Calculations on Sc3Mn2Si3 (space group Cmcm) with r2SCAN meta-GGA yield a number of electrons in occupied 3d states per Sc atom of 1.9, a centre of gravity of the occupied Sc 3d states with respect to the Fermi energy of -1.84 eV, a number of electrons in occupied 3d states per Mn atom of 5.7, a centre of gravity of the occupied Mn 3d states with respect to the Fermi energy of -2.71 eV, a number of electrons in occupied 3p states per Si atom of 3.4 and a centre of gravity of the occupied Si 3p states with respect to the Fermi energy of -2.98 eV.
With r2SCAN meta-GGA, we obtain for Ni3Ga2S2 (space group R-3m) an avg. Bader vol. (Ni) of 11.5 Å3, an avg. Bader vol. (Ga) of 14.4 Å3 and an avg. Bader vol. (S) of 17.9 Å3.